We ran r²SCAN on tetragonal MgHgSi2N4 in I-4, tetragonal and found that its modulus of rigidity is 102 GPa and its E is 259 GPa.
We ran r²SCAN on Ga4GeBiAs2 in Pmm2 and found that its modulus of rigidity is 25 GPa and its E is 65 GPa.